DFT results

Formula  Symmetry  Functional  Birefringence in the layer plane
LiAu(OH)2  Ibam  derived from perturbation theory for the dielectric response (r2SCAN)  0.418
CuC₄N₃  Ima2, orthorhombic  derived from perturbation theory for the dielectric response (r2SCAN)  0.162
In₂TeSeCl₂  Cm, monoclinic  derived from perturbation theory for the dielectric response (r2SCAN)  0.230
LiBr·H₂O  Pmma, orthorhombic  derived from perturbation theory for the dielectric response (r2SCAN)  0.059
LaBr₃(ClO₂)₂  P2/m, monoclinic  derived from perturbation theory for the dielectric response (r2SCAN)  0.813
ZrS₃  P2₁/m, monoclinic  derived from perturbation theory for the dielectric response (r2SCAN)  0.197
HgIF  Pmmn  derived from perturbation theory for the dielectric response (r2SCAN)  0.712
Hg(SCN)Cl  Pnma  derived from perturbation theory for the dielectric response (r2SCAN)  0.426